First-principles data

When Hf₂N₂S (Immm, no. 71) is calculated with r²SCAN, the energy of formation is -1.95 eV per atom.